Simulation summary

| Crystal | Case | Method | Remark | Result |
|---|---|---|---|---|
| polar orthorhombic (Pca21) Hf0.5Zr0.5O2 with Al on 3.12% of the cation sites and F on 1.56% of the anion sites | stress-free, one quasi-random Zr16Hf15AlO63F cell | HSE06 | - | mean static permittivity (at fixed strain) 22.7; static permittivity along the long axis a (at fixed strain) 19.3; static permittivity along b (at fixed strain) 24.5; static permittivity along the polar axis c (at fixed strain) 24.3 |
| tetragonal ZrO2 (P42/nmc) | lattice-matched to the polar phase's (001) plane under 0% biaxial strain, in its own preferred orientation by energy | r2SCAN+rVV10 | this method missed its lab check | mean static permittivity (at fixed strain) 51.9; static permittivity normal to the film (at fixed strain, with its fourfold axis in the film's plane) 69.7; lowest principal static permittivity (at fixed strain) 17.8; middle principal static permittivity (at fixed strain) 68.1; highest principal static permittivity (at fixed strain) 69.7 |